[DFT-r2SCAN] amorphous InGaZnO4 (cooled at 3 K/ps), In atom (bonded to 6 O; 3.12 Å from the defect) at interstitial H (charge +1; as a hydroxyl; nearest metals Ga at 2.5 Å, Ga at 2.5 Å, In at 2.7 Å, In at 2.7 Å and In at 3.0 Å) (remark: such values missed their lab check, which had only other elements; a learned potential made the glass): quadrupole coupling C_Q of ¹¹⁵In = 280 MHz, field-gradient asymmetry η = 0.23
[DFT-r2SCAN] In-Ga-Zn oxide (amorphous, 2:1:1 metal atomic ratio), In atom (bonded to 6 O; 3.97 Å from the defect) at interstitial H (charge -1; as H on metal; nearest metals Zn at 1.6 Å, In at 2.0 Å, In at 2.4 Å, Zn at 2.8 Å and Ga at 3.7 Å) (remark: such values missed their lab check, which had only other elements; a learned potential made the glass; usually not the lowest form at this charge; includes a lasting rearrangement of the glass): quadrupole coupling C_Q of ¹¹⁵In = -81 MHz, field-gradient asymmetry η = 0.38
[HSE06 on r2SCAN geometries] amorphous In-Ga-Zn oxide (In:Ga:Zn = 4:2:3), In atom (bonded to 6 O at 2.14 to 2.45 Å), defect-free, quenched sample 4 (remark: such values missed their lab check, which had only other elements; a learned potential made the glass; the sign means little, as η is near 1): quadrupole coupling C_Q of ¹¹⁵In = 240 MHz